Calculated properties

gaseous [AlH2Br]2 / PBE0-D3(BJ) / interatomic distance between the two central atoms: 2.853 Å